First-principles data

With DFT-PBEsol, we obtain for the band of the Si-O stretch of OH bonded to Hf and Si (one mode per cell) at the reacting site after the step O-HfBr3* + H2S → O-HfBr2(SH)* + HBr (earlier: HfBr4 binds at O-H and loses Br as HBr) on α-cristobalite SiO2(101) with 4.9 single silanols per nm² (1.6 nm² cell) (remark: not checked against measurements; the product may have lower forms) a per-cell infrared absorption intensity for light polarized normal to the surface of 58 km/mol.